We ran ωB97X-V on the formation of Ni(NH$_{2}$)$_{2}$Cl$_{2}$ from NiCl$_{2}$ and N$_{2}$H$_{4}$ by gas-phase oxidative addition (remark: spin-contaminated; a species has a lower, rearranged form; the path may end in a higher isomer of the product) and found that its N–N distance of the broken bond in the product is 3.59 Å, its product Mayer bond order (MBO) for the broken N–N bond is 0.07, its d(Ni–N) of the new bond in the product is 1.79 Å, its BO_Mayer(Ni–N) of the new bond in the product is 0.92 and its q$_{Hirshfeld}$(Ni) in the product is 0.18 e.